Simulation summary

When an In atom (with a share of the trapped electrons; neighbours O at 2.18, 2.24, 2.30 and 2.30 Å; nearest metal Zn at 3.05 Å; 1.75 Å from the defect) at an O vacancy (charge 0; the missing O was bonded to 2 In and 1 Zn; nearest metals In at 1.7 Å, In at 2.2 Å, Zn at 2.4 Å, In at 3.0 Å and In at 3.1 Å) in In-Ga-Zn oxide (amorphous, 2:1:3 metal atomic ratio) is calculated with DFT-r2SCAN (remark: such values missed their lab check, which had only other elements; a learned potential made the glass), the ¹¹⁵In NMR quadrupolar coupling parameter C_Q is -185 MHz and the EFG asymmetry parameter η is 0.56. We ran DFT-r2SCAN on an In atom (bonded to 5 O and 1 H; to 6 O without the defect; 2.11 Å from the defect) at an O vacancy holding one H (charge -1; as H on metal; the missing O was bonded to 2 In, 1 Ga and 1 Zn; nearest metals Ga at 1.8 Å, In at 2.1 Å, In at 2.2 Å, Zn at 2.2 Å and In at 3.5 Å) in In-Ga-Zn oxide (amorphous, 5:1:3 metal atomic ratio) (remark: such values missed their lab check, which had only other elements; a learned potential made the glass; it may ionize in a larger cell; metals trap two of the electrons, and in HSE06 such forms are almost never as stable as charge +1) and found that its ¹¹⁵In NMR quadrupolar coupling parameter C_Q is 72 MHz and its EFG asymmetry parameter η is 0.08. We ran LAK on r2SCAN geometries on an In atom (bonded to 5 O; 3.61 Å from the defect) at an O vacancy holding two H (charge 0; as two H on metals; the missing O was bonded to 2 Ga; nearest metals Ga at 1.7 Å, Ga at 1.9 Å, Ga at 2.6 Å, In at 3.4 Å and In at 3.5 Å) in amorphous In-Ga oxide (In:Ga = 1:2) (remark: such values missed their lab check, which had only other elements; a learned potential made the glass; includes a lasting rearrangement of the glass) and found that its ¹¹⁵In NMR quadrupolar coupling parameter C_Q is -202 MHz. We ran LAK on r2SCAN geometries on an In atom (bonded to 5 O; 2.95 Å from the defect) at interstitial H (charge +1; as a hydroxyl; nearest metals Zn at 2.5 Å, In at 2.8 Å, In at 2.9 Å, In at 2.9 Å and In at 3.0 Å) in In-Ga-Zn oxide (amorphous, 10:1:1 metal atomic ratio) (remark: such values missed their lab check, which had only other elements; a learned potential made the glass) and found that its ¹¹⁵In NMR quadrupolar coupling parameter C_Q is -207 MHz. When an In atom (bonded to 6 O; 3.99 Å from the defect) at an O vacancy (charge +2; the missing O was bonded to 4 In; nearest metals In at 2.3 Å, In at 2.3 Å, In at 2.5 Å, In at 2.7 Å and Ga at 3.8 Å) in amorphous In-Ga oxide (In:Ga = 2:1) is calculated with HSE06 on r2SCAN geometries (remark: such values missed their lab check, which had only other elements; a learned potential made the glass), the ¹¹⁵In NMR quadrupolar coupling parameter C_Q is -80 MHz. We ran HSE06 on r2SCAN geometries on an In atom (bonded to 5 O; 2.48 Å from the defect) at an O vacancy (charge 0; the missing O was bonded to 1 In, 1 Ga and 1 Zn; nearest metals Zn at 1.5 Å, Ga at 1.7 Å, In at 2.5 Å, In at 3.1 Å and Ga at 3.4 Å) in In-Ga-Zn oxide (amorphous, 3:2:1 metal atomic ratio) (remark: such values missed their lab check, which had only other elements; a learned potential made the glass) and found that its ¹¹⁵In NMR quadrupolar coupling parameter C_Q is 212 MHz. We ran HSE06 on r2SCAN geometries on an In atom (bonded to 6 O; 2.98 Å from the defect) at interstitial H (charge +1; as a hydroxyl; nearest metals Zn at 2.3 Å, Zn at 2.5 Å, Ga at 2.7 Å, Ga at 3.0 Å and In at 3.0 Å) in a-InGaZnO₄ obtained at a quenching rate of 270 K ps⁻¹ (remark: such values missed their lab check, which had only other elements; a learned potential made the glass) and found that its ¹¹⁵In NMR quadrupolar coupling parameter C_Q is -183 MHz. When an In atom (with a share of the trapped electrons; neighbours O at 2.23, 2.27, 2.29 and 2.31 Å; nearest metal Zn at 2.93 Å; 1.93 Å from the defect) at an O vacancy with one H 2.3 Å away (charge -1; as H on metal; the missing O was bonded to 1 In and 3 Zn; the metals nearest to the vacant site are In at 1.9 Å, Zn at 2.0 Å, Zn at 2.2 Å, Zn at 2.2 Å and In at 3.0 Å) in amorphous ternary oxide containing indium and zinc in a mole ratio of 1 to 1 is calculated with DFT-r2SCAN (remark: such values missed their lab check, which had only other elements; a learned potential made the glass; it may ionize in a larger cell; metals trap two of the electrons, and in HSE06 such forms are almost never as stable as charge +1), the ¹¹⁵In NMR quadrupolar coupling parameter C_Q is -158 MHz and the EFG asymmetry parameter η is 0.32. When an In atom (bonded to 6 O at 2.09 to 2.30 Å) in amorphous ternary oxide containing indium and zinc in a mole ratio of 2 to 1 (defect-free, quenched sample 6) is calculated with DFT-r2SCAN (remark: such values missed their lab check, which had only other elements; a learned potential made the glass), the ¹¹⁵In NMR quadrupolar coupling parameter C_Q is -135 MHz and the EFG asymmetry parameter η is 0.39. We ran DFT-r2SCAN on an In atom (bonded to 5 O; to 6 O without the defect; 2.42 Å from the defect) at an O vacancy (charge 0; the missing O was bonded to 3 In and 1 Ga; nearest metals Ga at 1.5 Å, In at 2.0 Å, In at 2.4 Å, In at 2.5 Å and Ga at 3.5 Å) in amorphous In-Ga oxide (In:Ga = 1:1) (remark: such values missed their lab check, which had only other elements; a learned potential made the glass) and found that its ¹¹⁵In NMR quadrupolar coupling parameter C_Q is 192 MHz and its EFG asymmetry parameter η is 0.41. When an In atom (bonded to 5 O; 3.55 Å from the defect) at an O vacancy holding one H (charge +1; as H on metal; the missing O was bonded to 4 In; nearest metals In at 2.1 Å, In at 2.1 Å, In at 2.4 Å, In at 2.5 Å and In at 3.5 Å) in a-In₂O₃ is calculated with DFT-r2SCAN (remark: such values missed their lab check, which had only other elements; a learned potential made the glass), the ¹¹⁵In NMR quadrupolar coupling parameter C_Q is 233 MHz and the EFG asymmetry parameter η is 0.39. We ran DFT-r2SCAN on an In atom (bonded to 5 O at 2.02 to 2.23 Å) in In-Ga-Zn oxide (amorphous, 4:1:1 metal atomic ratio) (defect-free, quenched sample 6) (remark: such values missed their lab check, which had only other elements; a learned potential made the glass; the sign means little, as η is near 1) and found that its ¹¹⁵In NMR quadrupolar coupling parameter C_Q is -164 MHz and its EFG asymmetry parameter η is 0.92.